Computed values

| Formula | System | Functional | Remark | Result |
|---|---|---|---|---|
| gas-phase reaction PtMe2(cod) → PtMe2 + cod | cod: 1,5-cyclooctadiene | a collision-limit estimate on ωB97M-V//PBE0-D3(BJ) | not checked against measurements | log10 of an upper bound on the high-pressure rate constant in s⁻¹ (200 °C) -5.3; log10 of an upper bound on the high-pressure rate constant in s⁻¹ (300 °C) -0.9; log10 of an upper bound on the high-pressure rate constant in s⁻¹ (400 °C) 2.2 |
| gas-phase reaction SnCl3(NHiPr) → SnCl3 + NHiPr | - | a collision-limit estimate on ωB97M(2)//PBE0-D3(BJ) | not checked against measurements | log10 of an upper bound on the high-pressure rate constant in s⁻¹ (200 °C) -11.9; log10 of an upper bound on the high-pressure rate constant in s⁻¹ (300 °C) -6.3; log10 of an upper bound on the high-pressure rate constant in s⁻¹ (400 °C) -2.4 |
| gas-phase reaction IrI → Ir + I | - | a collision-limit estimate on ωB97M(2)//PBE0-D3(BJ) | not checked against measurements; spin-orbit coupling is treated only roughly | log10 of an upper bound on the high-pressure rate constant in s⁻¹ (200 °C) -13.7; log10 of an upper bound on the high-pressure rate constant in s⁻¹ (300 °C) -8.7; log10 of an upper bound on the high-pressure rate constant in s⁻¹ (400 °C) -5.3 |
| gas-phase reaction As(SMe)3 → As(SMe)2 + SMe | - | a collision-limit estimate on ωB97M-V//PBE0-D3(BJ) | not checked against measurements | log10 of an upper bound on the high-pressure rate constant in s⁻¹ (200 °C) -6.9; log10 of an upper bound on the high-pressure rate constant in s⁻¹ (300 °C) -2.4; log10 of an upper bound on the high-pressure rate constant in s⁻¹ (400 °C) 0.8 |
| the gas-phase reaction GaEt3(py) → GaEt3 + pyridine | py: pyridine | a collision-limit estimate on CCSD(T)//PBE0-D3(BJ) | not checked against measurements | log10 of an upper bound on the high-pressure rate constant in s⁻¹ (200 °C) 9.0; log10 of an upper bound on the high-pressure rate constant in s⁻¹ (300 °C) 10.7; log10 of an upper bound on the high-pressure rate constant in s⁻¹ (400 °C) 11.8 |
| gas-phase reaction GaMe2(SiH3) → GaMe2 + SiH3 | - | a collision-limit estimate on CCSD(T)//PBE0-D3(BJ) | not checked against measurements | log10 of an upper bound on the high-pressure rate constant in s⁻¹ (200 °C) -14.5; log10 of an upper bound on the high-pressure rate constant in s⁻¹ (300 °C) -8.9; log10 of an upper bound on the high-pressure rate constant in s⁻¹ (400 °C) -5.0 |
| gas-phase reaction GaH3(C2H4) → GaH3 + C2H4 | - | a collision-limit estimate on CCSD(T)//PBE0-D3(BJ) | not checked against measurements; a ligand is only loosely held | log10 of an upper bound on the high-pressure rate constant in s⁻¹ (200 °C) 12.3; log10 of an upper bound on the high-pressure rate constant in s⁻¹ (300 °C) 13.0 |
| the gas-phase reaction SiCl2 → SiCl + Cl | - | a collision-limit estimate on CCSD(T)//PBE0-D3(BJ) | not checked against measurements | log10 of an upper bound on the high-pressure rate constant in s⁻¹ (200 °C) -30.8; log10 of an upper bound on the high-pressure rate constant in s⁻¹ (300 °C) -22.6; log10 of an upper bound on the high-pressure rate constant in s⁻¹ (400 °C) -16.8 |